{"compound": "titanium nitride (TiN)", "space_group": "Fm-3m", "system": "bound H–vacancy pair, with the vacancy on the Ti site,, H coordinated by 1 N, vacancy formation energy included, H referenced to H2 gas and removed Ti to elemental Ti", "method": "PBEsol on rescaled r2SCAN geometries", "remark": "not checked against measurements", "solution energy without ZPE correction [eV]": 3.99, "heat of solution with the ZPE correction calculated in r2SCAN [eV]": 4.15}
{"compound": "CH3CH2CH2 adsorbed on Al-terminated Al3Ta(110)", "method": "optB88-vdW//rev-vdW-DF2", "remark": "the same calculation in rev-vdW-DF2 missed its lab check", "E_form using CH4 gas and H2 gas as references [eV]": 1.46}
{"compound": "HfO2 (polar orthorhombic, Pca2_1) with Sc on 6.25% of cation sites and O-site vacancies of which 1.56% of O sites are compensating and 3.12% uncompensated", "system": "σ = 0, single SQS configuration, Hf30Sc2O61", "method": "HSE06 hybrid DFT", "remark": "not checked against measurements", "calculated bandgap energy (counting any defect levels) [eV]": 2.2}
{"compound": "HNMe2 adsorbed on amorphous SiO2 with 4.1 F per nm²", "system": "not dissociated, surface concentration 0.69E14 cm-2", "method": "r2SCAN+rVV10", "remark": "one small patch, and a learned potential made the glass; the surface is metastable, as it has a lower form", "shortest N(adsorbate)-Si(surface) bond length [Å]": 2.06, "largest C-N bond length change upon adsorption [Å]": 0.027, "largest C-H bond length change upon adsorption [Å]": -0.011}
{"compound": "clean (0001) facet of Ru", "system": "reaction Al(iBu)3 → C12H26Al* + H* (by C-H scission; Al(iBu)3 = triisobutylaluminium), cell footprint 1.57 nm², gas pressure set to 10 Pa", "method": "transition-state theory on rev-vdW-DF2//r2SCAN+rVV10", "remark": "this method missed its lab check on sticking probabilities; a lower path may exist; with estimated vibrations", "log10 of the net rate per site in s⁻¹ at 150 °C, ignoring competing reactions": 4.3, "log10 of the net rate per site in s⁻¹ at 250 °C, ignoring competing reactions": 4.2, "log10 of the net rate per site in s⁻¹ at 350 °C, ignoring competing reactions": 4.2, "log10 of the net rate per site in s⁻¹ at 450 °C, ignoring competing reactions": 4.1}
{"compound": "Ru(C2H4)Cl3/RuAl(100) (Al-terminated)", "method": "r2SCAN+rVV10//rev-vdW-DF2", "remark": "the same calculation in rev-vdW-DF2 missed its lab check; the program warned about an electronic state", "E_form using solid Ru and CH4, HCl and H2 gases as references [eV]": -2.69}
{"compound": "F-terminated Si0.5Ge0.5(100)-(2×1) surface with one F per dimer atom", "system": "etch step (*Ge)2GeF2 + H(g) → (*Ge)GeHF2 + *Ge• (H• breaking the Ge-Ge back bond; once the site has reacted with 1 F2), 1.22 nm² slab cell", "method": "r2SCAN+rVV10", "remark": "this method missed its lab check on barriers; no saddle was found; one random arrangement of the alloy; semilocal DFT tends to lower or remove radicals' barriers", "activation barrier from the start of the path [eV]": 0.00}
{"compound": "clean (111) facet of Cu", "system": "MoF6 adsorbed, in-plane cell area 0.88 nm²", "method": "r2SCAN+rVV10", "supercell dipole moment change due to adsorption, positive when the positive end points to the vacuum [e Å]": -0.48, "adsorption-induced change in work function, ΔW [eV]": 1.00, "ΔE_ZPE of adsorption [eV]": -0.03, "harmonic entropy change of adsorption, ΔS_ads(250 °C, 1 bar) [J/(mol K)]": -143}
{"compound": "interstitial H at the coincidence interface of B20 CoSi(001) with two sheets of graphene", "system": "solute density one per 0.77 nm², 4:15 coincidence cell, 15° rotation, graphene strained by 0.8% and -3%", "method": "RPBE+D4", "remark": "the same calculation in r2SCAN missed its lab check; an idealized interface, with no sites tried inside the graphene; the interface was relaxed in a higher electronic state; the host has moments that may be an artifact", "W_sep(with solute) − W_sep(clean) per solute atom (Rice-Wang, solute on the graphene fracture surface) [eV]": 1.59}
{"compound": "ZrO2 (polar orthorhombic Pca2₁) doped with Ba on 6.25% of the cation sublattice and charge-balanced by vacancies on 3.12% of O sites", "system": "stress-free, single Zr30Ba2O62 special quasirandom structure, collective polarization reversal through the Pbcm intermediate with oxygen crossing the cation planes", "method": "r2SCAN+rVV10", "remark": "this method missed its lab check; real films switch at far lower fields", "ideal coercive field from the steepest point of the switching energy profile, forward [MV/cm]": 14.5, "backward-switching intrinsic Ec, from the steepest gradient of the energy–polarization path [MV/cm]": 14.4}
{"compound": "α-gallium nitride", "system": "K_Ga defect, total magnetization (μB): 0 for q = +2, 1 for q = +1", "method": "HISS", "remark": "the spin is unsure; may be a broken-symmetry spin state; this method missed its lab check", "trap level Et − Ev (2+/+) [eV]": 0.72, "trap depth Ec − Et (2+/+) [eV]": 3.34}
{"compound": "the transition state of the gas-phase oxidative addition MoCp2 + SiH4 → MoH(SiH3)Cp2", "system": "triplet path", "method": "ωB97X-D3(BJ)", "d(Si–H) of the breaking bond [Å]": 1.61, "Si-H Mayer bond order (breaking bond)": 0.61, "interatomic distance R(Mo-Si) of the incipient bond [Å]": 2.69, "Mayer bond order of the forming Mo-Si bond": 0.49, "interatomic distance R(Mo-H) of the incipient bond [Å]": 1.98, "Mayer bond order of the forming Mo-H bond": 0.32}